Calculated properties

the gas-phase dissociative ionization e⁻ + Hf(SiH3)(NMe2)3 → Hf(NMe2)3 + SiH3⁺ + 2 e⁻ by B2GP-PLYP-D3(BJ)//ωB97X-D3(BJ) (remark: not checked against measurements) => reaction threshold energy from thermochemistry at 0 K 11.20 eV
gas-phase dissociative ionization e⁻ + BH2(NMe2) → BH2 + NMe2⁺ (rearranged) + 2 e⁻ by CCSD(T)//ωB97X-D3(BJ) (remark: not checked against measurements) => reaction threshold energy from thermochemistry at 0 K 11.41 eV